bromine-passivated Si(100)-2×1 surface with one bromine atom on each dimer atom, etch step (*Si)2(*SiBr)SiBr + NH3(g) → (*Si)2(*SiBr)Si(NH2) + HBr(g) (NH3 replacing Br), lateral cell size: 1.18 nm²; RPBE//r²SCAN+rVV10 (remark: r2SCAN+rVV10 missed its lab check on barriers); activation energy from the adsorbed state 0.85 eV; TS energy relative to isolated reactants 0.92 eV; E$_{a}$,rev (from adsorbed products) 0.47 eV; overall reaction barrier, taken as the greatest climb from any state to a later one on the energy profile including desorption 0.92 eV
beta-Ga$_{2}$O$_{3}$ in C2/m, P substitutional on O, O site, CN = 3 (Ga), d$_{avg}$ = 1.91 Å, M = 0 μB (q = +3), 1 μB (q = +2), metastable at q = +3; DD-r²SCAN (remark: it has rearranged away from the named sites; one charge is never the lowest (negative U)); offset ΔQ of the potential energy curve minima for charge states +3 and +2 5.76 amu^½ Å; maximum ionic displacement between the +3 and +2 charge states 0.62 Å
a single Co adatom on monolayer WSe2 under 3% of biaxial tension; r²SCAN+rVV10 (remark: this method missed its lab check on metal adatoms; one such structure, met by chance); adsorption energy vs. the gas-phase atom in the incorporated or restructured geometry -2.365 eV
amorphous In-Ga mixed oxide with a molar In-to-Ga ratio of 1:1, O atom (bonded to 1 In and 2 Ga; 3.32 Å from the defect) at an O vacancy (charge +2; the missing O was bonded to 2 In and 1 Ga; nearest metals In at 1.9 Å, In at 2.3 Å, Ga at 2.6 Å, Ga at 3.1 Å and In at 3.2 Å); r2SCAN meta-GGA (remark: such values missed their lab check; a learned potential made the glass); C_Q(¹⁷O) 5.86 MHz; asymmetry parameter η of the electric field gradient tensor 0.19
pristine NiSi(010) in the Pnma setting with b as the smallest lattice parameter, surface Ni atom (bonded to H and 5 Si, and to Si of the adsorbate; 0.1 Å above the adsorbate-free surface's top heavy atom) beside intact adsorbed SiH2(NHtBu)2, adsorbed at a surface density of 0.44 × 10¹⁴ per cm²; r²SCAN+rVV10 (remark: the thin slab distorts; the surface is metastable, as it has a lower form); nickel–hydrogen bond length 1.56 Å; length of the shortest nickel–silicon bond 2.34 Å; longest Ni–Si bond length 2.56 Å; Ni(surface)-Si(adsorbate) bond distance 2.24 Å
amorphous In-Ga-Zn oxide (In:Ga:Zn = 1:1:4), O atom (bonded to 4 Zn; 3.53 Å from the defect) at an O vacancy holding one H (charge -1; as H on metal; the missing O was bonded to 1 Ga and 2 Zn; nearest metals Ga at 1.6 Å, Zn at 1.7 Å, Zn at 2.3 Å, Zn at 3.1 Å and Zn at 3.2 Å); LAK on r²SCAN geometries (remark: such values missed their lab check; a learned potential made the glass; metals trap two of the electrons, and in HSE06 such forms are almost never as stable as charge +1); C_Q(¹⁷O) 0.63 MHz
thermal ALD of ZrSi2 on Si-terminated ZrSi2(021) (axes c < a < b) from ZrCpCl3, then Si2H6, doses: 10 Pa for 2 s then 100 Pa for 10 s, with 5 s purges; a mean-field microkinetic model on RPBE//rev-vdW-DF2 (worse than guessing on published processes) (remark: this model missed its lab check; the model has no sink for the precursor's carbon, so any that stays limits growth; no growth of ZrSi2; that may be false, as this functional puts deposition too far uphill); net growth per cycle of silicon at a deposition temperature of 400 °C 0.025 atoms/nm²; net growth per cycle of zirconium at a deposition temperature of 400 °C 0.00 atoms/nm²
Al$_{3}$Zr in I4/mmm, cleavage fracture on (100) planes, D0₂₃, 2.00 Å plane spacing across the cut, Zr+Al-terminated on both sides; r2SCAN meta-GGA; cleavage stress σ at an opening of 0.15 Å (unrelaxed) 11.6 GPa; cleavage stress σ at an opening of 0.3 Å (unrelaxed) 19.2 GPa; cleavage stress σ at an opening of 0.45 Å (unrelaxed) 23.7 GPa; cleavage stress σ at an opening of 0.6 Å (unrelaxed) 25.6 GPa; cleavage stress σ at an opening of 0.67 Å (unrelaxed) 25.7 GPa; cleavage stress σ at an opening of 0.8 Å (unrelaxed) 25.2 GPa